DFT results

rev-vdW-DF2 run on clean aluminum (111) surface, ordered monolayer of the thiol C6H6S (R-SH → RS* + ½ H2, R = phenyl), 4.84 × 10¹⁴ molecules/cm², 2 per cell (remark: this kind of calculation missed its lab check) finished: z_max(molecules) − z_max(uncoated surface), excluding H atoms = 6.0 Å
rev-vdW-DF2 run on pristine (100) face of TiN, ordered monolayer of the alkyne C12H5F17 (R-C≡CH → RCC* + ½ H2, R = 1H,1H,2H,2H-perfluorodecyl), 3.2 × 10¹⁴ molecules/cm², 2 per cell (remark: this kind of calculation missed its lab check) finished: z_max(molecules) − z_max(uncoated surface), excluding H atoms = 14.7 Å
rev-vdW-DF2 run on pristine (110) face of RuAl, ordered monolayer of the carboxylic acid C11H5F17O2 (R-COOH → RCOO* + ½ H2, R = 1H,1H,2H,2H-perfluorodecyl), 2.28 × 10¹⁴ molecules/cm², 2 per cell (remark: this kind of calculation missed its lab check; r2SCAN+rVV10's magnetism here may be an artefact) finished: z_max(molecules) − z_max(uncoated surface), excluding H atoms = 11.0 Å
rev-vdW-DF2 run on uncoated wurtzite-phase ZnO (10-10), ordered monolayer of the phosphonic acid C6H6F9O3P (R-PO(OH)2 → RPO3H* + H*, R = 1H,1H,2H,2H-perfluorohexyl, H* on a surface anion), 2.98 × 10¹⁴ molecules/cm², 1 per cell (remark: this kind of calculation missed its lab check) finished: z_max(molecules) − z_max(uncoated surface), excluding H atoms = 9.3 Å
rev-vdW-DF2 run on clean tungsten (110) surface, ordered monolayer of the carboxylic acid C11H5F17O2 (R-COOH → RCOO* + ½ H2, R = 1H,1H,2H,2H-perfluorodecyl), 2.36 × 10¹⁴ molecules/cm², 1 per cell (remark: this kind of calculation missed its lab check; a carboxylate has bent over, and binds through its carbon too) finished: z_max(molecules) − z_max(uncoated surface), excluding H atoms = 10.4 Å
rev-vdW-DF2 run on pristine (110) face of RuO2, ordered monolayer of C6H6O (R-OH → RO* + H*, R = phenyl, H* on a surface anion), 5.1 × 10¹⁴ molecules/cm², 2 per cell (remark: this kind of calculation missed its lab check; r2SCAN+rVV10's magnetism here may be an artefact; without spin, though the layer may be magnetic) finished: z_max(molecules) − z_max(uncoated surface), excluding H atoms = 4.7 Å
rev-vdW-DF2 run on clean titanium (0001) surface, ordered monolayer of the carboxylic acid C13H26O2 (R-COOH → RCOO* + ½ H2, R = dodecyl), 3.85 × 10¹⁴ molecules/cm², 2 per cell (remark: this kind of calculation missed its lab check; r2SCAN+rVV10's magnetism here may be an artefact; a carboxylate has bent over, and binds through its carbon too; without spin, though the layer may be magnetic) finished: z_max(molecules) − z_max(uncoated surface), excluding H atoms = 12.5 Å
rev-vdW-DF2 run on adsorbate-free monoclinic ZrO2(-111) surface, ordered monolayer of the thiol C6HF5S (R-SH → RS* + H*, R = pentafluorophenyl, H* on a surface anion), 3.38 × 10¹⁴ molecules/cm², 3 per cell (remark: this kind of calculation missed its lab check) finished: z_max(molecules) − z_max(uncoated surface), excluding H atoms = 5.5 Å
rev-vdW-DF2 run on bare WC(0001), ending in W, ordered monolayer of the thiol C6H6S (R-SH → RS* + ½ H2, R = phenyl), 3.42 molecules per nm², 1 per cell (remark: this kind of calculation missed its lab check; a ring has leant over, and binds through its carbons) finished: z_max(molecules) − z_max(uncoated surface), excluding H atoms = 4.1 Å
rev-vdW-DF2 run on clean gold (111) surface, ordered monolayer of the alcohol C12H26O (R-OH → RO* + ½ H2, R = dodecyl), 3.92 × 10¹⁴ molecules/cm², 2 per cell (remark: this kind of calculation missed its lab check; without the herringbone reconstruction) finished: z_max(molecules) − z_max(uncoated surface), excluding H atoms = 11.9 Å
rev-vdW-DF2 run on clean molybdenum (110) surface, ordered monolayer of the carboxylic acid C12H25NO2 (R-COOH → RCOO* + ½ H2, R = 11-aminoundecyl), 4.77 × 10¹⁴ molecules/cm², 1 per cell (remark: this kind of calculation missed its lab check; a carboxylate has bent over, and binds through its carbon too) finished: z_max(molecules) − z_max(uncoated surface), excluding H atoms = 14.3 Å
rev-vdW-DF2 run on bare CoSi2(111), ending in a Si-Co-Si trilayer, ordered monolayer of the phosphonic acid C12H27O3P (R-PO(OH)2 → RPO3H* + ½ H2, R = dodecyl), 3.28 × 10¹⁴ molecules/cm², 2 per cell (remark: this kind of calculation missed its lab check) finished: z_max(molecules) − z_max(uncoated surface), excluding H atoms = 12.2 Å
rev-vdW-DF2 run on clean platinum (111) surface, ordered monolayer of the carboxylic acid C13H23F3O2 (R-COOH → RCOO* + ½ H2, R = 12,12,12-trifluorododecyl), 3.75 × 10¹⁴ molecules/cm², 1 per cell (remark: this kind of calculation missed its lab check) finished: z_max(molecules) − z_max(uncoated surface), excluding H atoms = 14.6 Å
rev-vdW-DF2 run on bare rutile TiO2(110), ordered monolayer of the thiol C2H6S (R-SH → RS* + H*, R = ethyl, H* on a surface anion), 3.49 molecules per nm², 2 per cell (remark: this kind of calculation missed its lab check; sensitive to the slab's thickness; protons moved, so the layer isn't quite the equation's product) finished: z_max(molecules) − z_max(uncoated surface), excluding H atoms = 3.0 Å
rev-vdW-DF2 run on bare Cu(100), ordered monolayer of the phosphonic acid C11H26NO3P (R-PO(OH)2 → RPO3H* + ½ H2, R = 11-aminoundecyl), 5.26 molecules per nm², 2 per cell (remark: this kind of calculation missed its lab check; a proton has passed between the heads, so the equation gives their average form) finished: z_max(molecules) − z_max(uncoated surface), excluding H atoms = 17.0 Å
rev-vdW-DF2 run on adsorbate-free monoclinic HfO2(-111) surface, ordered monolayer of the phosphonic acid C7H9O3P (R-PO(OH)2 → RPO3H* + H*, R = benzyl, H* on a surface anion), 2.29 × 10¹⁴ molecules/cm², 1 per cell (remark: this kind of calculation missed its lab check; protons moved, so the layer isn't quite the equation's product) finished: z_max(molecules) − z_max(uncoated surface), excluding H atoms = 3.7 Å
rev-vdW-DF2 run on adsorbate-free monoclinic WO3(001) surface, ordered monolayer of the carboxylic acid C12H22O2 (R-COOH → RCOO* + H*, R = undec-10-enyl, H* on a surface anion), 1.84 × 10¹⁴ molecules/cm², 1 per cell (remark: this kind of calculation missed its lab check; protons moved, so the layer isn't quite the equation's product) finished: z_max(molecules) − z_max(uncoated surface), excluding H atoms = 5.7 Å
rev-vdW-DF2 run on bare rutile SnO2(110), ordered monolayer of the phosphonic acid C8H19O3P (R-PO(OH)2 → RPO3H* + H*, R = octyl, H* on a surface anion), 4.66 molecules per nm², 2 per cell (remark: this kind of calculation missed its lab check; sensitive to the slab's thickness; not every molecule is bonded to the surface; a proton has passed between the heads, so the equation gives their average form) finished: z_max(molecules) − z_max(uncoated surface), excluding H atoms = 11.3 Å
rev-vdW-DF2 run on bare α-Al2O3(0001) slab, ordered monolayer of the carboxylic acid C7HF5O2 (R-COOH → RCOO* + H*, R = pentafluorophenyl, H* on a surface anion), 2.04 × 10¹⁴ molecules/cm², 2 per cell (remark: this kind of calculation missed its lab check; a surface atom has sunk, which raises the work function, and another form may be as low) finished: z_max(molecules) − z_max(uncoated surface), excluding H atoms = 5.2 Å
rev-vdW-DF2 run on bare NiAl(110), ordered monolayer of the thiol C6HF5S (R-SH → RS* + ½ H2, R = pentafluorophenyl), 3.46 molecules per nm², 2 per cell (remark: this kind of calculation missed its lab check) finished: z_max(molecules) − z_max(uncoated surface), excluding H atoms = 6.3 Å
rev-vdW-DF2 run on bare AlN(10-10), ordered monolayer of the thiol C11H22S (R-SH → RS* + H*, R = undec-10-enyl, H* on a surface anion), 4.32 molecules per nm², 2 per cell (remark: this kind of calculation missed its lab check) finished: z_max(molecules) − z_max(uncoated surface), excluding H atoms = 12.7 Å
rev-vdW-DF2 run on clean rhodium (111) surface, ordered monolayer of the phosphonic acid C18H39O3P (R-PO(OH)2 → RPO3H* + ½ H2, R = octadecyl), 4.02 × 10¹⁴ molecules/cm², 1 per cell (remark: this kind of calculation missed its lab check) finished: z_max(molecules) − z_max(uncoated surface), excluding H atoms = 19.2 Å
rev-vdW-DF2 run on clean tantalum (110) surface, ordered monolayer of the phosphonic acid C11H25O3P (R-PO(OH)2 → RPO3H* + ½ H2, R = undecyl), 4.35 × 10¹⁴ molecules/cm², 1 per cell (remark: this kind of calculation missed its lab check) finished: z_max(molecules) − z_max(uncoated surface), excluding H atoms = 14.8 Å
rev-vdW-DF2 run on bare Ni(111), ordered monolayer of the carboxylic acid C7HF5O2 (R-COOH → RCOO* + ½ H2, R = pentafluorophenyl), 3.21 molecules per nm², 2 per cell (remark: this kind of calculation missed its lab check) finished: z_max(molecules) − z_max(uncoated surface), excluding H atoms = 8.2 Å